Be4S5 (C2/c) | r²SCAN | magnetization M 0.00 Bohr magnetons per atom
As2Sc5Te4 (P2/m) | r²SCAN | ΔEf -1.51 eV per atom
magnesium orthostannate (P4122) | HSE | calculated band-gap energy 4.75 eV
CCo2Cr3P (Fd-3m) | r²SCAN | volume per atom 10.5 Å^3/atom
Ni11O18 (C2/m) | r²SCAN+U | calculated band-gap energy 1.04 eV
actinium phosphide (Fm-3m), temperature: 300 | r²SCAN+rVV10 | lattice contribution to the c-axis thermal conductivity at 300 K from Boltzmann transport theory at the r2SCAN level 12.68 W/m·K
Hf2TcB2 (P4/mbm), start: r²SCAN | G0W0 from r²SCAN | G0W0 quasiparticle lifetime of electrons 2 eV above the Fermi level 17.0 fs | G0W0 electron inelastic scattering length at 2 eV 5.1 nm | G0W0 quasiparticle lifetime of holes 2 eV below the Fermi level 7.2 fs | inelastic scattering length of holes at 2 eV in the G0W0 approximation 1.7 nm | G0W0 electron inelastic scattering length at 5 eV 1.4 nm
Ca3CdO4 (Pm-3m) | DD-r²SCANH with spin-orbit coupling | smallest vertical gap relative to the band gap Eg, both from DD-r2SCANH 0.85 eV
nitryl fluoride(111) surface (Cmc21) | r²SCAN+rVV10 (remark: may be polar) | γ_surf 0.18 J m⁻²
magnesium peroxide (Pbca) | r²SCAN | modulus of rigidity 89 GPa | Young modulus 220 GPa
oxygen monofluoride(20-3) surface (C2/c) | r²SCAN+rVV10 | γ_surf 0.11 J m⁻²
Sm3Pd4As4 (Immm) | r²SCAN | intraband plasma energy at the r2SCAN level 2.75 eV | r2SCAN resistivity of a square wire of width 8 nm at 300 K 68.5 μΩ·cm | electrical resistivity due to phonon scattering at 77 K, calculated with Ziman's formula and the r2SCAN functional 16.83 μΩ·cm | Drude mean free time of electrons at 300 K from the r2SCAN functional 8.0 fs | temperature coefficient of the phonon-limited resistivity at 300 K in r2SCAN 0.345 % per K | ρ_max/ρ_min over crystal directions in r2SCAN 4.00
PaBO4 (I41/amd) | r²SCAN | magnetization M 0.00 Bohr magnetons per atom
Ge3Sb2Zn (P-421m) | r²SCAN | density 5.31 g/cm3 | energy relative to competing phases 120 meV per atom | E_coh per atom 2.96 eV per atom | electronic DOS g(EF) 0.20 per eV per atom
B2C2Nb3 (R-3m), spin-orbit: if heavy | anisotropic Eliashberg theory in r²SCAN | anisotropic Migdal–Eliashberg critical temperature Tc (r²SCAN, SOC-corrected where applicable) 4.4 K
O16Sn5Zr3 (Cmmm) | r²SCAN | modulus of rigidity 98 GPa | Young modulus 254 GPa